spinel Cl4Li2Zn / r²SCAN+rVV10 / volumetric mass density 2.73 g/cm3 / E_compound − E_competing phases -7 meV/atom / cohesive energy per atom 3.28 eV atom⁻¹
BeCuF4 in P21/c / PBEsol+U, of the electrons alone, at long wavelengths / birefringence δ 0.050 / refraction index 1.500
CuO3V in R3c / r2SCAN meta-GGA / ΔHf -1.85 eV atom⁻¹
AuIn in P63/mmc / r2SCAN meta-GGA / room-temperature resistivity 11.4 μΩ-cm
BiSb2Te in R-3m / r2SCAN meta-GGA / energy width of the hyperbolic regime 0.00 eV / C*ab 0.00 / color coordinate L* 98 / color coordinate a* 0.00 / color coordinate b* 0.00 / lowest plasma energy Ep over electric-field directions 10.39 eV
LiAsTe2 in R-3m / r²SCAN+rVV10 / ΔHf -0.39 eV atom⁻¹
Cu3K4Sn20 in R3 / r²SCAN+rVV10 / volumetric mass density 5.36 g/cm3 / E_compound − E_competing phases 80 meV/atom / cohesive energy per atom 3.22 eV atom⁻¹ / DOS at EF 0.32 per eV per atom
KNbSe2 in P63mc / DD-r²SCANH with spin-orbit coupling / DD-r²SCANH direct–fundamental gap difference Eg,dir − Eg 0.16 eV